Crystal, Space group, System, Method, Remark, Result
Li2SiN2, I-42d, -, hybrid DFT (HSE06), -, computed minimum direct energy gap 6.01 eV
Cd4Zr3Sc, Im-3m, -, DFT (PBE), -, total magnetic moment per atom 0.00 Bohr magnetons per atom
Y2C, R-3m, "wavelength: 633, thickness: 10", "PBEsol, for the best-conducting or the mean polarisation", -, lowest plasmon energy (best-conducting or mean polarization) 8.21 eV
LuBa3Sb2O9, Immm, -, DFT (r2SCAN), -, theoretical density 7.27 g cm⁻³; E_hull (compound itself excluded from the hull) 22 meV atom⁻¹; E_coh 5.44 eV atom⁻¹
cubic pyrochlore Y2Ge2O7, -, -, DFT (r2SCAN), -, electron band mass 0.35 m_0
LuB4, P4/mbm, -, DFT (PBEsol), -, average linear CTE at 300 K from full quasi-harmonic PBEsol calculations 6.1 ppm/K; proportion of the positive thermal expansion contribution cancelled by negative-Grüneisen phonons at 300 K in PBEsol 0.0 %
VScO4, P2/c, -, r²SCAN+rVV10, -, static relative permittivity 36.0
LiCaYN2, P3m1, -, r²SCAN+rVV10, -, total magnetic moment per atom 0.00 Bohr magnetons per atom
LuKCs2F6, Fm-3m, "gap: HSE06, wavelength: 589, thickness: 500", "r²SCAN with independent particles and HSE06's gap, at long wavelengths", -, zero-frequency IPA refractive index n(0) 1.46; IPA birefringence Δn(0) in the static limit 0.000
V5S4, I4/m, -, "r²SCAN, for the best-conducting or the mean polarisation", -, lowest plasmon energy (best-conducting or mean polarization) 23.16 eV
InLi4NaO4, P2/m, start: r²SCAN, GW (G0W0 from r²SCAN), -, computed VBM–CBM gap 5.74 eV
ReNaN2, P63/mmc, -, hybrid DFT (HSE06), -, computed VBM–CBM gap 0.70 eV
LiGaTe2O6, P21/c, -, DFT (r2SCAN), -, volume per atom 12.0 Å^3/atom
TmHg6Tl, P-6m2, -, DFT (r2SCAN), 4f moments left out, total magnetic moment per atom 0.00 Bohr magnetons per atom
Li3TlCl6, P-31c, -, "r²SCAN, of the electrons alone, at long wavelengths", -, Δn 0.041; refractive index 1.829
Zn2LiBO4, Pmn21, -, DFT (r2SCAN), -, maximum eigenvalue of the hole effective-mass tensor 4.13 m_0; energy separation between the highest and second-highest valence bands at the VBM k-point 0.42 eV; smallest vertical gap to the next band up among states near the conduction band edge 3.18 eV; minimum energy spacing between the highest and second-highest valence bands near the band edge 0.28 eV
PtIrGd2H4, Amm2, -, DFT (r2SCAN), the magnetic order is undecided, maximum local magnetic moment 6.93 μ_B; net magnetization 1.66 T; absolute spin polarisation at the Fermi level 11 %; min(E_non-FM) − EFM 1 meV per magnetic atom
Pt2In6Te, I4/mmm, "wavelength: 800, thickness: 10", DFT (PBE), -, chroma C* 3; solar absorptance of a flat surface 32 %; visible light transmittance of a 10 nm thick film 23 %; bandwidth of hyperbolic dispersion 0.00 eV
Rh3Re2Li, P-6m2, -, "phonons alone in PBEsol, at 300 K", -, electron mean free path at 300 K 4.9 nm
BaHf2Se4, P2/m, -, r²SCAN+rVV10, -, smallest eigenvalue of the plasma frequency tensor 1.49 eV; solar absorptance of a flat surface 62 %; Q_LSP (−ε′/ε″) at 633 nm 0.00; reflectivity at 633 nm 15 %; visible light transmittance of a film 200 nm thick 3 %; ΔR between polarizations at 633 nm 19 points
BaLi2GeSe4, I-42m, -, r²SCAN+rVV10 with independent particles and HSE06's gap, -, electronic contribution to the relative permittivity at the independent-particle level 5.36; polarization-dependent absorption edge shift 0.16 eV; maximum theoretical power conversion efficiency (PCE) of a solar absorber layer 500 nm thick 2.4 %; abs. coeff. (589 nm) 0.00 per μm
SrSc2Se4, P2/m, -, r²SCAN+rVV10, -, formation enthalpy -2.08 eV atom⁻¹
Zr5Ge3B, P63/mcm, -, DFT (r2SCAN), -, theoretical density 7.01 g cm⁻³; E_hull (compound itself excluded from the hull) 20 meV atom⁻¹; E_coh 6.05 eV atom⁻¹; DOS(EF) 0.54 per eV per atom
ZrSCl, Pmmn, -, "r²SCAN, from the optical spectrum", -, free-carrier plasma energy 4.14 eV
IrAuRb2Br6, Fm-3m, -, r²SCAN+rVV10, -, volume per atom 29.1 Å^3/atom
La3Ge2IBr2, C2/m, -, "r²SCAN+rVV10, from the Fermi surface", -, mean free-carrier plasma frequency ωpl 1.76 eV
GeSiO4, P-421m, -, "r²SCAN, averaged at 300 K", -, average hole effective mass 3.63 m_0
LiMnP, R-3m, -, DFT (r2SCAN), -, electron band mass 1.29 m_0
Sn2PbBaO6, Imm2, -, hybrid DFT (HSE06), -, formation enthalpy -1.80 eV atom⁻¹
MoSiP, P4/nmm, -, DFT (r2SCAN), -, total magnetic moment per atom 0.00 Bohr magnetons per atom
2H-NiBaO3, -, -, r²SCAN with spin-orbit coupling, -, valence-band-edge spin splitting calculated with r²SCAN 0.000 meV; valence-band-edge Rashba constant calculated with r²SCAN 0.00 eV Å; r²SCAN spin-splitting energy ΔE at the CBM 0.000 meV; r²SCAN conduction-band-edge Rashba constant 0.00 eV Å; r2SCAN VBM valley splitting 0.000 meV
ScTeI, F-43m, -, r²SCAN+D4, -, volume per atom 34.0 Å^3/atom